{"formula": "ZnF2(110) facet", "case": "reaction Zn(hfac)* + F* → Zn vacancy + ZnF(hfac)(g) at a top Zn atom (originally bonded to 5 F), surface unit cell of 1.65 nm²", "xc": "r2SCAN+rVV10", "remark": "not checked against measurements", "energy to desorb the etch product [eV]": 4.15}
{"formula": "net process consuming one MoCl5(g) and 5/4 Si2H6(g) and releasing 5/2 SiCl2(g) and 15/4 H2(g) per atom of solid Mo deposited", "xc": "ωB97M-V with measured sublimation enthalpies", "remark": "this method missed its lab check", "enthalpy of reaction at 298 K [eV]": -1.73}
{"formula": "an isolated pair of neutral Sr and I atoms", "case": "lowest electronic state found, relative to the separate atoms", "xc": "scalar-relativistic Hartree-Fock", "remark": "not checked against measurements", "interaction energy at a separation of 2.4 Å [eV]": -0.345, "interaction energy at a separation of 2.6 Å [eV]": -1.898}
{"formula": "wurtzite GaN", "sg": "P63mc", "case": "Ga on N's site, net spin 2 μB at charge 0 and 1 μB at charge -1", "xc": "DD-r2SCAN", "ΔQ (0/-1) [amu^½ Å]": 1.76, "maximum atomic displacement between charge states 0 and -1 [Å]": 0.11}
{"formula": "β-Si3N4", "case": "interstitial O, charge state -2, free-carrier scattering neglected, defect concentration 1 × 10²⁰ cm⁻³, directionally averaged", "xc": "r2SCAN + T-matrix and Boltzmann transport", "remark": "this method missed its lab check on dopants that give free carriers; the defect's scattering is probably a little low; this method makes the pure crystal's conductivity far too high", "k_L (T = 200 K) [W/m-K]": 174, "k_L (T = 400 K) [W/m-K]": 85.2, "k_L (T = 600 K) [W/m-K]": 58.1}
{"formula": "dissociation of adsorbed CF3C(O)CC(O)O into adsorbed CF3C(O)CCO and O on Cu(111)", "xc": "optB88-vdW//rev-vdW-DF2", "remark": "not checked against measurements", "reaction energy with each species adsorbed separately [eV]": 0.17}
{"formula": "polar orthorhombic (Pca21) HfO2 with Lu on 6.25% of the cation sites and Nb on 6.25% of the cation sites", "case": "stress-free, one quasi-random Hf28Lu2Nb2O64 cell", "xc": "DFT (r2SCAN)", "remark": "not checked against measurements", "a-axis lattice parameter [Å]": 5.252, "b-axis length [Å]": 5.034, "c lattice parameter [Å]": 5.065}
{"formula": "amorphous In-Ga-Zn oxide (In:Ga:Zn = 2:2:1)", "case": "O atom (bonded to 2 In and 2 Ga; 3.77 Å from the defect) at interstitial H (charge -1; as a hydroxyl; nearest metals Ga at 2.4 Å, Zn at 2.6 Å, Zn at 2.6 Å, In at 2.8 Å and Ga at 2.9 Å)", "xc": "DFT (r2SCAN)", "remark": "such values missed their lab check; a learned potential made the glass; it may ionize in a larger cell; metals trap two of the electrons, and in HSE06 such forms are almost never as stable as charge +1", "oxygen-17 quadrupolar coupling C_Q [MHz]": -1.56, "EFG tensor asymmetry": 0.68}
{"formula": "hexagonal WC", "sg": "P-6m2", "case": "interstitial H, p(H2) = 1 bar, compound formation neglected", "xc": "PBEsol on rescaled r2SCAN geometries", "remark": "not checked against measurements", "log10 of the hydrogen solubility (atoms per host atom) at 100 °C": -12.7, "log10 of the hydrogen solubility (atoms per host atom) at 400 °C": -8.7, "log10 of the hydrogen solubility (atoms per host atom) at 800 °C": -6.9}
{"formula": "4H-SiC", "case": "interstitial Co, 4H polytype, charge +1, spin 1, about C3v symmetry, nucleus: Co with 6 C at 2.12 to 2.29 Å and 6 Si at 2.12 to 2.53 Å, part of the defect and with the most spin", "xc": "DD-PBE0 on HSE06 geometries", "spin-up minus spin-down electron count in the atom's Voronoi cell [electrons]": 1.617}
{"formula": "adsorption of H2O on InP(100)-(2×2) with P–P dimers, each bonded to one H", "case": "adsorbed as the whole molecule, 0.72 per square nanometre", "xc": "ωB97M-V//r2SCAN+rVV10", "remark": "not checked against measurements", "adsorption energy E_ads (negative = exothermic) [eV]": -0.43}
{"formula": "single gas-phase pair of neutral Y and Rh atoms", "case": "ΔE = E_pair − ΣE_atom, lowest electronic state identified", "xc": "scalar-relativistic PBE0", "remark": "not checked against measurements", "interaction energy at a separation of 1.3 Å [eV]": 37.70, "interaction energy at a separation of 1.4 Å [eV]": 20.67, "interaction energy at a separation of 1.5 Å [eV]": 10.05, "interaction energy at a separation of 1.6 Å [eV]": 3.518, "interaction energy at a separation of 1.8 Å [eV]": -2.655, "interaction energy at a separation of 2 Å [eV]": -4.427}